Simulation summary

formula	theory	result
güggenite (Cu2MgO3)	r2SCAN+U	density 5.57 g/cm³; energy above competing phases 19 meV/atom
chalcopyrite-type BeSiP2	a thermal average over PBEsol's bands (fitted to HSE06's, with spin-orbit coupling)	holes' conductivity mass on HSE06's bands 0.490 mₑ